hexagonal W2Be2C3 in P63/mmc, No. 194, partner: Ti(0001), face: (0 0 1) by r²SCAN → work of adhesion W_ad on Ti(0001) (r2SCAN) 3.32 J/m², adhesion-to-cohesion ratio for contact with titanium (0001) at the r²SCAN level 0.75